Computed values

compound; symmetry; case; theory; remark; result
Eu₂H₃Br; P3̄m1, #164; neutral He at an interstitial site (Heᵢ), 24 atoms per supercell; r²SCANh; doubtful; "theoretical width of the largest electronic gap close to E_F 0.668 eV; theoretical energy separation between the highest filled and lowest empty states 0.668 eV"
NbMoAl6; C2/m; -; DFT-r2SCAN; -; volume per atom 15.4 A^3/atom
Mo₂NbSSe₅; Cm, #8; -; HSE06+D3(BJ); -; density of states within about 0.2 eV of the Fermi energy 0.261 states/eV per atom
MoWTi₂C₄; C2/m, #12; (010) slab, 4.6 Å slab; DFT-r2SCAN; -; workfunction 4.24 eV
Mg₁₂CSe₁₁; P1, #1; near configuration; r²SCAN0; doubtful; theoretical width of the largest electronic gap close to E_F 2.843 eV
calcium metavanadate; C2/m, #12; Sn atom occupying a vanadium lattice site (Sn_V), substitution level 1/6; TPSSh; doubtful; theoretical width of the largest electronic gap close to E_F 1.896 eV
InMgCa; Pnma, #62; neutral Mg vacancy (V_Mg), 24 atoms per supercell; DFT-r2SCAN; -; "average outward breathing displacement of the defect's nearest neighbours -0.042 Å; maximum displacement of a host atom from its unrelaxed position 0.206 Å"
Zn₃Cd₂Se₅; I4̄m2, #119; (100) slab, 8.2 Å slab; DFT-PBEsol; -; surface energy γ 0.36 J m⁻²
PdWNb₆; I4/mmm, #139; -; r²SCAN+rVV10; -; density of states within about 0.2 eV of the Fermi energy 0.715 states/eV per atom
Si₄Ge₃Sn; C2, #5; C atom occupying a Sn lattice site (C_Sn), substitution level 1/6; DFT-HSE06; -; substitutional energy 0.68 eV
ZnCd₂Se₃; P3m1, #156; Ag atom occupying a Cd lattice site (Ag_Cd) (site 2 of 2), substitution level 1/8; DFT-r2SCAN; -; substitutional energy 1.89 eV
Al₄AuPt₃Y₂; P4̄m2, #115; neutral Au-on-Y antisite defect (Au_Y), 30-atom supercell, referenced to the pure elements; r²SCAN+rVV10; -; E_f 3.47 eV